Computed values

Q: What does rev-vdW-DF2 give for cyclo-[C(CH2CH3)(SiI2)CHCHCHCH] on Si-terminated CoSi2(111) (remark: some starts fell apart, so it may be short-lived)?
A: The C-Si bond length within the adsorbate is 1.96 Å and the longest Si-I bond length within the adsorbate is 2.69 Å.